{"formula": "Sc2IrO6", "sg": "P42/mnm, #136", "case": "Yb-on-Sc substitution, 1 in 8", "xc": "r2SCAN+SOC", "D(E) averaged from about 0.4 eV below to about 0.4 eV above EF [states/eV per atom]": 0.657}